| Compound | Symmetry | Theory | Mean atomic volume [Å³ per atom] |
|---|---|---|---|
| HgGaAlTe4 | I-4, No. 82 | r2SCAN+rVV10 | 31.9 |